formula, symmetry, case, method, result
tetragonal RuCuAl₄, I422, "(1 0 0)-oriented surface, 6.0 Å film", vdW-DF-C09, density of states within about 0.2 eV of the Fermi energy 0.657 states/eV per atom
Ag, -, -, DFT-PBE, density of states within about 0.2 eV of the Fermi energy 0.255 states/eV per atom; mean Fermi speed 14.44 10⁵ m/s